Calculated properties

r2SCAN meta-GGA run on ThOSe (thorium oxyselenide) (P4/nmm) finished: frequency of the highest polar LO mode = 560 cm^-1
r2SCAN meta-GGA run on Lu(SeO3)F (P2_1/m) finished: frequency of the highest polar LO mode = 907 cm^-1
r²SCAN+U and HSE06 run on namansilite (NaMnSi2O6) finished: frequency of the highest polar LO mode = 1152 cm^-1
r²SCAN and r²SCAN+rVV10 run on CsCl-type RbBr (Pm-3m) finished: frequency of the highest polar LO mode = 129 cm^-1; vs expt.: RbBr (Fm-3m): zone-centre LO phonon 127 cm⁻¹ (infrared reflectivity oscillator fit)
r²SCAN and HSE06 run on CuGeF6 (P-1) finished: frequency of the highest polar LO mode = 725 cm^-1
r2SCAN meta-GGA run on rutile germanium dioxide (P4_2/mnm) finished: frequency of the highest polar LO mode = 822 cm^-1
r2SCAN meta-GGA run on SmSbO4 (P21/c) finished: frequency of the highest polar LO mode = 784 cm^-1
r2SCAN meta-GGA run on BaSc2F8 (C2) finished: frequency of the highest polar LO mode = 633 cm^-1
r²SCAN and HSE06 run on Li2MnSnS4 (Pc) finished: frequency of the highest polar LO mode = 416 cm^-1
r²SCAN and r²SCAN+rVV10 run on LiTcO4·3H2O (P63mc) finished: frequency of the highest polar LO mode = 3659 cm^-1
r2SCAN meta-GGA run on gamma′-vanadium pentoxide finished: frequency of the highest polar LO mode = 1079 cm^-1
r2SCAN meta-GGA run on Mg3Nb6O11 (P-3m1) finished: frequency of the highest polar LO mode = 731 cm^-1
r²SCAN and r²SCAN+rVV10 run on CsGaS2-mC16 (C2/c) finished: frequency of the highest polar LO mode = 381 cm^-1
r²SCAN+rVV10 and HSE06 run on C6H8CoO4 (C2/c) finished: frequency of the highest polar LO mode = 3107 cm^-1
r²SCAN+U and HSE06 run on CsUF6 (cesium hexafluorouranate(V)) (R-3) finished: frequency of the highest polar LO mode = 568 cm^-1
r2SCAN meta-GGA run on K2Zn(NH2)4 (P-1) finished: frequency of the highest polar LO mode = 3476 cm^-1
r²SCAN and HSE06 run on Ag(AsF6)F (Pnma) (remark: has imaginary modes) finished: frequency of the highest polar LO mode = 755 cm^-1
r²SCAN+U and HSE06 run on LaMnGeO5 (P-1) finished: frequency of the highest polar LO mode = 815 cm^-1
r²SCAN and PBEsol run on GdTa3O9 (C2/m) finished: frequency of the highest polar LO mode = 938 cm^-1
r²SCAN and r²SCAN+rVV10 run on Cd4SeS3 (R3m) finished: frequency of the highest polar LO mode = 298 cm^-1
r2SCAN meta-GGA run on delafossite silver aluminate (R-3m) finished: frequency of the highest polar LO mode = 820 cm^-1
r²SCAN and r²SCAN+rVV10 run on BaAsSe3 (P21/c) finished: frequency of the highest polar LO mode = 324 cm^-1
r²SCAN and r²SCAN+rVV10 run on SrLaCuTe3 (Cmcm) finished: frequency of the highest polar LO mode = 175 cm^-1
r2SCAN meta-GGA run on RbLiZn2O3 (P4_2/mnm) finished: frequency of the highest polar LO mode = 635 cm^-1
r2SCAN meta-GGA run on BaB2O4 (BBO) (R-3c) finished: frequency of the highest polar LO mode = 1509 cm^-1
r2SCAN meta-GGA run on RbNaO (P4/nmm) finished: frequency of the highest polar LO mode = 402 cm^-1
r2SCAN meta-GGA run on AlNbO4 (aluminum niobate) (Pbcn) finished: frequency of the highest polar LO mode = 859 cm^-1
r²SCAN+U and HSE06 run on BiMnVO5 (P-1) finished: frequency of the highest polar LO mode = 913 cm^-1
r2SCAN meta-GGA run on Sr2In2O5 (C2/m) finished: frequency of the highest polar LO mode = 606 cm^-1
r2SCAN meta-GGA run on CaCu2SnS4 (I-42m) finished: frequency of the highest polar LO mode = 365 cm^-1
r2SCAN meta-GGA run on KMgP (P4/nmm) finished: frequency of the highest polar LO mode = 365 cm^-1
r²SCAN and HSE06 run on K2IrF6 (P-3m1) finished: frequency of the highest polar LO mode = 616 cm^-1